Computed values

## CrMn<sub>5</sub>AlGe (R3m, No. 160)
r²SCAN results
density: 6.09 g/cm³
energy above competing phases: 29 meV/atom
cohesive energy: 3.52 eV/atom
states at Fermi level: 0.60 per eV per atom

## LiH2F3 (P3121)
GGA-PBE results
formation energy: -2.0 eV/atom

## RbNiCl<sub>3</sub> (Pm-3m, No. 221)
r2SCAN+U results
largest atomic moment: 1.65 μB
magnetisation: 0.00 T
lead of parallel spins over the best other order: -127 meV per magnetic atom
experimental value: RbNiCl3 (hexagonal, P63/mmc): ordered moment 1.5 μB (for Ni, 4.2 K)

## ZrV<sub>2</sub>B<sub>2</sub> (Cmmm, No. 65)
GGA-PBE results
net magnetic moment: 0.0 μB/atom

## Ba<sub>3</sub>AlSiH<sub>5</sub> (R3m, No. 160)
HSE results
calculated least direct gap: 1.69 eV

## Cl6 Ni1 V1 (R-3)
r2SCAN+U results
net magnetic moment: 0.0 μB/atom

## AgGaP<sub>2</sub>S<sub>6</sub> (P2/c, No. 13)
r2SCAN+rVV10 results
volume: 21 Å³/atom

## Na<sub>4</sub>Cu<sub>2</sub>S<sub>3</sub> (C2/m, No. 12)
HSE results
calculated band gap: 2.8 eV